Calculations on a surface Rh atom (bonded to 9 Rh, and to Cl of the adsorbate; level with the adsorbate-free surface's top heavy atom; one of 4 alike) beside the adsorbed product of the step SiCl4 → SiCl3* + Cl* on Rh(111) (clean surface) (coverage 1.01 per nm²) with r²SCAN ΔSCF on r²SCAN+rVV10 geometries (remark: its lab check passed, but had no case like this; the product may have lower forms) yield a binding energy of the Rh 3d5/2 photoemission line (zero at the Fermi level, calibrated using one measured line) of 306.88 eV, a XPS chemical shift of Rh 3d5/2 from the substrate component of -0.34 eV, an initial-state term of ΔEB(Rh 3d5/2) relative to the substrate line of -0.39 eV and a final-state term of ΔEB(Rh 3d5/2) relative to the substrate peak of 0.05 eV.